DFT results

Calculations on the (110) surface of IrPdCuGa [F-43m] (6.3 Å film) with HISS yield a calculated bandgap of 0.00 eV.

Calculations on Ca2La2AlGaS8 [Pm] with r2SCAN yield a cell volume per atom of 23.6 Å³ per atom.

With HSE06, we obtain for the (010) surface of Pb3SnSSe3 [Cm] (10.6 Å film) a calculated minimum direct band gap of 1.237 eV.

Calculations on YInIr2O7 [Imma] with AM05 (remark: doubtful: it includes the strain energy of another functional's geometry) yield a ΔE_mix vs. Fd-3m Y2Ir2O7 and Fd-3m In2Ir2O7 of -3.625 meV atom⁻¹.

With DD-RSH-CAM, we obtain for Li4Ca3Si2N6 [C2/m] a calculated largest eigenvalue gap in the neighborhood of the Fermi level of 4.460 eV and a calculated HOMO-LUMO gap of 4.460 eV.

Calculations on a neutral Ba vacancy in BaSn2F5I [Pmma] (36-atom cell) with HSE06 yield a calculated largest eigenvalue gap in the neighborhood of the Fermi level of 3.409 eV and a calculated HOMO-LUMO gap of 0.000 eV.

With PBEsol, we obtain for neutral antisite tin on the ruthenium sublattice (Sn_Ru) (next to 6 Sn and 3 U) in URuSn [P31m] (27-atom cell) an average outward displacement of the defect's nearest neighbors of 0.111 angstrom and a maximum host-atom displacement of 0.176 angstrom.

Calculations on In6TeS2Se3 [Cm] with PET-OMAD-S+D3(BJ) (machine-learned potential) yield a formation energy per atom of -0.43 eV/atom.

Calculations on a neutral vacant tantalum site (Va_Ta) in ZrTi2TaGe2 [P4mm] (24-atom cell, from the pure elements) with r2SCAN+SOC yield an E_form of 2.76 eV.

Calculations on ordered Si3.5Ge1.5C2 [R3] with TASK yield a calculated largest eigenvalue gap in the neighborhood of the Fermi level of 1.030 eV and a calculated HOMO-LUMO gap of 1.030 eV.

Calculations on Mn2Fe2Co [Fmmm] with PET-OMat-S (machine-learned potential) yield a formation energy per atom of 0.08 eV/atom.

Calculations on ZrTiWTe6 [P312] with LDA yield a cell volume per atom of 24.9 Å³ per atom.

With rVV10, we obtain for a neutral vacant selenium site (Va_Se) (site 8 of 8) in ordered PtS0.2Se1.6Te0.2 [P3m1] (45-atom cell) a DOS near EF (about ±0.4 eV) of 0.319 states/eV per atom.

Calculations on CoAg2Cu3 (11-20) [P-3m1] (8.0 Å film) with r2SCAN yield a DOS near EF (about ±0.2 eV) of 0.424 states/eV per atom, a spin polarization near EF of -15.96 % and a max. atomic spin moment ms of 2.073 μB.

Calculations on a cobalt-for-aluminum substitution (Co_Al) (4-fold site) in dicalcium aluminate [Ima2] (1 in 8) with AM05 (remark: doubtful) yield a calculated largest eigenvalue gap in the neighborhood of the Fermi level of 1.788 eV.

Calculations on a neutral vacant germanium site (Va_Ge) (next to 4 Pt) in Ti4Pt3NiGe4 [Amm2] (24-atom cell) with r2SCAN yield an average outward displacement of the defect's nearest neighbors of 0.018 angstrom and a maximum host-atom displacement of 0.035 angstrom.

With mBEEF, we obtain for a phosphorus-for-nitrogen substitution (P_N) (next to 1 C) in manganese dicyanamide [P42/mnm] (1 in 24) (remark: not the ground state) a M_tot per cell of 20 μB and a max. atomic spin moment ms of 4.573 μB.

With r2SCAN, we obtain for MgSb2 [Cmce] a calculated bandgap of 0.00 eV.

With HSE06, we obtain for the (11-20) surface of Zr4AuGaN2 [P-6m2] (8.1 Å film) a calculated bandgap of 0.00 eV.

With r2SCAN+rVV10, we obtain for a tantalum-for-hafnium substitution (Ta_Hf) (site 2 of 2) in ordered Hf0.6Ti0.4N [I4/mmm] (1 in 15) (remark: doubtful: it includes the strain energy of another functional's geometry) a substitutional energy of 1.55 eV.

Calculations on VPd5Au2 (100) [I4/mmm] (3.9 Å film) with HSE06 yield a DOS near EF (about ±0.2 eV) of 0.439 states/eV per atom.

Calculations on a germanium-for-phosphorus substitution (Ge_P) (site 3 of 4) in InAl6P4As3 [R3m] (1 in 12) with SOGGA (remark: doubtful: it includes the strain energy of another functional's geometry) yield a substitutional energy of 1.87 eV.

Calculations on a sheet of Ni2PTe2 [P63/mmc] (1 layer) with rVV10 yield a cleavage energy Ecl of 0.49 J/m2.

Calculations on BaSrLi2Bi2Te6 [Pm] with PBEsol yield a formation energy per atom of -0.90 eV/atom.